Calculated properties

MoO₂Cl₂/Si(100)-(2×1)-Cl (one Cl bonded to each dimer atom), coverage 0.85 per nm², intact; r2SCAN+rVV10 (remark: at best metastable, as a reacted form is lower in r2SCAN+rVV10); shortest nonbonded distance from adsorbate Mo to surface Cl 3.62 Å; largest change in Mo-O bond length on adsorption 0.003 Å; largest change in Mo-Cl bond length on adsorption 0.001 Å